{"formula": "cristobalite-like GeSe2", "sg": "I-42d", "case": "La on Ge's site", "xc": "HSE06 hybrid DFT", "displacement of La from the lattice site in charge state +1 [Å]": 2.45}
{"formula": "LaCl3(10-10)", "case": "reaction La* + 3 Cl* + 3 Hacnac(g) → La vacancy + La(acnac)3(g) + 3 HCl(g) (acnac = 4-iminopent-2-en-2-olate) at a top La atom (originally bonded to 8 Cl), 1.96 nm^2 surface supercell", "xc": "ωB97M-V//r2SCAN+rVV10", "remark": "r2SCAN+rVV10 missed its lab check on which materials etch", "overall energy of reaction per atom etched [eV]": 5.53}
{"formula": "α-cristobalite SiO2(101) with 4.9 single silanols per nm²", "case": "reaction O-Ge(OMe)3* + Te(SiMe3)2 → O-Ge(OMe)2(Te(SiMe3))* + SiMe3(OMe) (ligand swap with a co-reactant; following O-H* + Ge(OMe)4 → O-Ge(OMe)3* + MeOH; the grafted Ge is bonded to one O of the surface), 1.63 nm² cell", "xc": "HSE06-D3(BJ)//r2SCAN+rVV10 with a ωB97M-V cluster correction", "remark": "not checked against measurements", "pre-reaction adsorption energy (negative = energetically favorable) [eV]": -0.97, "net energy change from isolated reactants to isolated products [eV]": -1.17, "ΔE (separated reactants → adsorbed products, before desorption) [eV]": -1.73, "volatile by-product desorption energy [eV]": 0.55}
{"formula": "gaseous Mn(CF3)(CO)5", "case": "name: pentacarbonyl(trifluoromethyl)manganese", "xc": "ωB97M-V without VV10//ωB97X-D3(BJ)", "dipole moment μ [D]": 3.74}
{"formula": "amorphous In-Ga-Zn oxide (In:Ga:Zn = 1:3:2)", "case": "In atom (bonded to 5 O and 1 H; to 5 O without the defect; 1.97 Å from the defect) at interstitial H (charge -1; as H on metal; nearest metals Zn at 1.8 Å, In at 2.0 Å, Zn at 2.6 Å, Ga at 2.8 Å and Ga at 2.9 Å)", "xc": "r2SCAN meta-GGA", "remark": "such values missed their lab check, which had only other elements; a learned potential made the glass; usually not the lowest form at this charge", "¹¹⁵In quadrupolar coupling constant C_Q [MHz]": 173, "quadrupolar asymmetry parameter η_Q": 0.59}
{"formula": "cyclo[C(CH2)CCHCHCH] adsorbed on Al-terminated D023-ZrAl3(110)", "xc": "optB88-vdW//rev-vdW-DF2", "remark": "the same calculation in rev-vdW-DF2 missed its lab check", "formation energy (reference species: CH4(g), H2(g)) [eV]": 6.39}
{"formula": "gaseous Pt(C2Me2)(CO)2", "case": "name: (2-butyne)dicarbonylplatinum", "xc": "r2SCAN-D4//ωB97X-D3(BJ)", "remark": "not checked against measurements; more diffuse functions might bind the anion more; the ion is at best metastable", "adiabatic electron affinity (EA_a) [eV]": 0.27, "vertical detachment energy (VDE) of the anion [eV]": 0.28}
{"formula": "Co (cobalt)", "sg": "Fm-3m, no. 225", "case": "interstitial phosphorus diffusion, ferromagnetic state", "xc": "PBEsol on rescaled RPBE geometries", "remark": "not checked against measurements", "classical energy barrier to three-dimensional migration (no ZPE) [eV]": 1.05, "activation energy for three-dimensional migration including RPBE zero-point energy [eV]": 1.03}
{"formula": "BaF2(111)", "case": "reaction Ba(NMe2)2* → Ba vacancy + Ba(NMe2)2(g) at a top Ba atom (originally bonded to 7 F), 1.48 nm^2 surface supercell", "xc": "HSE06-D3(BJ)//r2SCAN+rVV10", "remark": "not checked against measurements", "etch product desorption energy [eV]": 4.99}
{"formula": "reaction Ni(dmap)2* → Ni(CH3N(CH3)CHCH(CH3)O)(dmap)* + H* on Ni/Si-terminated NiSi(111) precovered with 2.6 N(CH3)2 per nm²", "case": "1.54 nm² cell, dmap: 1-dimethylamino-2-propoxide", "xc": "r2SCAN+rVV10//rev-vdW-DF2", "remark": "the same calculation in rev-vdW-DF2 missed its lab check on clean surfaces' barriers; the layer rearranges into a higher form than its reference, and a lower one may exist; the clean surface was searched harder than the layer", "E_TS(covered) − E_TS(clean), both relative to the gas phase [eV]": 2.17}
{"formula": "In-Ga-Zn oxide (amorphous, 10:1:1 metal atomic ratio)", "case": "O atom (of those within 4 Å) whose 1s level changes most at an O vacancy holding one H (charge -1; with two electrons trapped on metals)", "xc": "HSE06 ΔSCF on r2SCAN geometries", "remark": "not checked against measurements; a learned potential made the glass; without the cell's charged background, about 0.2 eV higher per unit of positive charge; most sites may ionize in a larger cell; some sites aren't minima in HSE06; some sites include a lasting rearrangement of the glass; most sites are probably less stable than at charge +1", "ΔE_B(O 1s) averaged over the 3 sites with a first coordination shell of 3 In and 1 Zn, measured from the mean O value in the film without defects [eV]": -0.14, "mean O 1s core-level binding-energy shift over the 3 sites bonded to 4 In (relative to the O mean in the defect-free film) [eV]": -0.28}
{"formula": "uncovered β-Ga2O3 (010) surface", "case": "ordered monolayer of the thiol C18H38S (R-SH → RS* + H*, R = octadecyl, H* on a surface anion), 4.37 × 10¹⁴ molecules/cm², 3 per cell", "xc": "BEEF-vdW on rev-vdW-DF2 geometries", "remark": "not checked against measurements; the uncoated surface has a lower, rebuilt form", "reaction energy per molecule relative to the uncoated surface and gas-phase molecules (negative = favorable) [eV]": -2.79}
{"formula": "V substituting for Ir in amorphous Ir45Ta55", "case": "averaged over sites", "xc": "r2SCAN meta-GGA", "remark": "this method missed its lab check; a learned potential made the glass; some hops end in hardly any well; only 2 sites gave a value; sites were chosen for an easy hop of the host's atom", "relative activation energy for vacancy hopping vs Ir (barrier difference less binding) [eV]": 0.07}
{"formula": "(111) facet of In2O3 in the bixbyite structure, hydroxylated to 3.4 bridging OH per nm²", "case": "C atom (in C4H10Ga; bonded to 2 H, C and Ga; C-C 1.53 Å, C-Ga 1.98 Å) of the adsorbed product of the step O-H* + GaEt3 → O-GaEt2* + C2H6, adsorption density 0.56 nm⁻²", "xc": "PBEsol ΔSCF on r2SCAN+rVV10 geometries", "remark": "not checked against measurements; the product may have lower forms", "C 1s BE shift from C bonded to 2 H, C and Ga in gaseous GaEt3 [eV]": -1.23}
{"formula": "gaseous Hf(O)H2", "case": "name: dihydridooxohafnium", "xc": "binary-encounter-Bethe (BEB) theory on G0W0 levels//ωB97X-D3(BJ)", "remark": "not checked against measurements", "total EI cross section (12 eV) [Å²]": 0.415, "total EI cross section (15 eV) [Å²]": 1.81, "total EI cross section (20 eV) [Å²]": 3.68, "total EI cross section (30 eV) [Å²]": 5.80, "total EI cross section (50 eV) [Å²]": 7.32, "total EI cross section (70 eV) [Å²]": 7.63}
{"formula": "loss of the CH3C(O)CHC(CH2)O ligand from Ir(CH3C(O)CHC(CH2)O)* to the Ir(100) surface, leaving Ir*", "xc": "RPBE//rev-vdW-DF2", "remark": "this method puts whole depositions too far uphill", "reaction energy E_rxn, non-interacting separate adsorbates [eV]": 0.24}
{"formula": "SnO2 with an amorphous structure", "case": "reaction Sn-O + NH3 → Sn-NH2 + H-O of one molecule with one Sn-O bond, for one representative 2.06 Å Sn–O bond, attacked Sn coordinated by 5 O, leaving O by 3 Sn, at 119° and 131° to the breaking bond", "xc": "PBE0-D3(BJ) on r2SCAN+rVV10 geometries", "remark": "barely checked against measurements; a learned potential made the glass; other bonds change too; probably about 0.2 eV too low, to judge by coupled cluster on molecules; the search is unsure in glasses with a metal", "energy of the transition state with respect to the separated reactants (free molecule and glass) [eV]": 2.59, "activation barrier ΔE‡ referenced to the molecule's most stable precursor state at the bond [eV]": 0.78}
{"formula": "monoclinic HfO2(010) between Pt(111) electrodes", "case": "Hf atom (bonded to 5 O at 1.98 to 2.24 Å and 2 Pt at 3.03 to 3.06 Å; 3.6 Å from the defect's centre; 3.0 Å into the monoclinic HfO2(010) from the electrode's outer plane) at C on O's site (1.3 Å outside the electrode's outer plane) in a stack", "xc": "r2SCAN ΔSCF", "remark": "atoms' shifts narrowly missed their lab check; one small model of the interface; atoms move off their sites; the frozen core made Hf's shifts 21% too large in test molecules", "Hf 4f BE shift vs. the same atom without the defect [eV]": 0.15}
{"formula": "SiCl4/acac-covered CoSi2(111) (Si-terminated, 3.4 acac/nm²)", "case": "1.49 nm² cell, acac: acetylacetonate", "xc": "rev-vdW-DF2", "remark": "this method missed its lab check on clean surfaces; the surface itself rearranges; the layer rearranges into a lower form than its reference; the layer has a lower arrangement that the search missed; the clean surface's cell may differ in width", "adsorption energy relative to that on the clean surface (positive = destabilized) [eV]": 0.06}
{"formula": "pristine GaAs(110)", "case": "etch step (*As)2(*AsH)GaCl → the surface without it + GaCl(g) (GaCl leaving; once the site has reacted with 1 HCl), supercell cross-section 1.35 nm²", "xc": "rev-vdW-DF2//r2SCAN+rVV10", "remark": "not checked against measurements; it's only for a move to another site", "reaction energy to the adsorbed products, before desorption [eV]": 1.26}
{"formula": "gaseous SrBr2", "case": "name: strontium dibromide", "xc": "binary-encounter-Bethe (BEB) theory on G0W0 levels//ωB97X-D3(BJ)", "remark": "this method missed its lab check", "peak total electron-impact ionisation cross-section [Å²]": 13.6}
{"formula": "CH3C(CH)CH2* → CH3C(CH)CH* + H* step on the (101) face of Al/Cu-terminated θ-CuAl2", "xc": "harmonic transition-state theory on RPBE//rev-vdW-DF2", "remark": "the surface itself rearranges", "log10(k_f/s⁻¹) at 200 °C": 0.9, "log10(k_f/s⁻¹) at 300 °C": 3.1, "log10(k_f/s⁻¹) at 400 °C": 4.6, "log10 of the reverse rate constant in s⁻¹ at 300 °C, per site at unit coverages": 4.5}
{"formula": "indium zinc oxide (amorphous, 1 In per 2 Zn)", "case": "O atom (bonded to 2 In and 2 Zn; 3.29 Å from the defect) at an O vacancy (charge 0; the missing O was bonded to 2 In and 2 Zn; nearest metals In at 1.7 Å, Zn at 2.1 Å, Zn at 2.4 Å, In at 2.6 Å and Zn at 3.2 Å)", "xc": "HSE06 on r2SCAN geometries", "remark": "such values missed their lab check; a learned potential made the glass; it may ionize in a larger cell", "¹⁷O C_Q [MHz]": 2.09}
{"formula": "rutile-structured TiO2 with Ti-site co-substitution of 1 Ga and 1 Sb per 16-f.u. supercell", "case": "lowest-energy supercell configuration found, free of stress, orthorhombic Fmm2, axes of the undistorted rutile cell, a ≤ b", "xc": "DFT (PBEsol)", "remark": "the same calculation in PBEsol on the r2SCAN+rVV10 structure missed its lab check; its symmetry isn't settled", "optical relative permittivity parallel to a": 6.81, "high-frequency dielectric constant along b": 6.81, "electronic (ion-clamped) permittivity along c": 8.16}